r2SCAN+rVV10 run on WTeO5 (space group P2/c, monoclinic) finished: net moment = 0.00 μB per atom
r2SCAN+rVV10 run on NaZr3AsS4 (space group P3m1, trigonal) finished: net moment = 0.00 μB per atom
r²SCAN run on sodium scandium tetrafluoride (NaScF4) (space group I4/mcm, tetragonal) finished: net moment = 0.00 μB per atom
HSE06 run on potassium chlorate (KClO3) (space group R3m, rhombohedral) finished: net moment = 0.00 μB per atom
HSE06 run on lithium radium chloride (LiRaCl3) (space group P4/mbm, tetragonal) finished: net moment = 0.00 μB per atom
r2SCAN+D4 run on titanium selenide (Ti5Se8) (space group C2/m, monoclinic) (remark: the magnetic order is undecided) finished: net moment = 0.00 μB per atom
r2SCAN+rVV10 run on trigonal magnesium arsenide finished: net moment = 0.00 μB per atom
r2SCAN+rVV10 run on RhAsS (space group P213, cubic) finished: net moment = 0.00 μB per atom
r²SCAN run on CaCdH (space group Cmcm) finished: net moment = 0.00 μB per atom
r2SCAN+rVV10 run on lutetium iridium silicide (Lu2IrSi3) (space group P6/mmm, hexagonal) finished: net moment = 0.00 μB per atom
r2SCAN+rVV10 run on thorium telluride (ThTe5) (space group P4/nmm, tetragonal) finished: net moment = 0.00 μB per atom
HSE06+D3 run on lithium thioindate (LiInS2) (space group Pna21, orthorhombic) finished: net moment = 0.00 μB per atom
HSE06+D3 run on thallium aluminum selenide (TlAlSe2) (space group I4/mcm, tetragonal) finished: net moment = 0.00 μB per atom
r²SCAN run on cesium thallium fluoride (CsTl3F4) (space group R3m, rhombohedral) finished: net moment = 0.00 μB per atom
r²SCAN run on Sr2BeTiO5 (space group Imma) finished: net moment = 0.00 μB per atom
r2SCAN+rVV10 run on β-bismuth monoiodide finished: net moment = 0.00 μB per atom